compound & space group & theory & result \\
\hline
MoO(PO$_4$) & Cc, monoclinic & r²SCAN+U & E$_{form}$ -2.2 eV/atom \\
CsTe2S4 & P1 & HSE & calculated E$_g$ (direct) 2.43 eV; calculated band gap including spin-orbit coupling 2.25 eV \\